Computed values

| formula | space group | case | functional | remark | result |
|---|---|---|---|---|---|
| MgIn₂ZrN₄ | Pmm2 | - | PBEsol | - | directionally averaged hole effective mass (harmonic mean) 0.755 m_e; VRH shear modulus G 58.74 GPa; Young's modulus (Voigt–Reuss–Hill average) 155.4 GPa; Hill-averaged Poisson ratio 0.323; aggregate compressional wave velocity VP 6.151 km s⁻¹ |
| Au₂CdPbS₄ | Pmn2₁ | - | r²SCAN | - | directionally averaged hole effective mass (harmonic mean) 1.263 m_e |
| MgIn₂Te₄ | Ama2 | - | r²SCAN | - | directionally averaged hole effective mass (harmonic mean) 0.498 m_e; VRH shear modulus G 13.37 GPa; Young's modulus (Voigt–Reuss–Hill average) 33.93 GPa; Hill-averaged Poisson ratio 0.269; aggregate compressional wave velocity VP 2.909 km s⁻¹ |
| C₆H₃Cl₂NO₂ | P2₁/m | under 6 GPa pressure | r2SCAN+D4 | doubtful | directionally averaged hole effective mass (harmonic mean) 3.239 m_e |